First-principles data

Pd3Ni3Ge2Si (P31m, No. 157), neutral N in an interstitial position, 27 atoms per supercell
functional: r2SCAN
largest displacement magnitude among host-lattice atoms: 0.406 Å

HfIrRh2 (P4/mmm, No. 123), neutral O in an interstitial position, 32 atoms per supercell
functional: r2SCAN
largest displacement magnitude among host-lattice atoms: 0.151 Å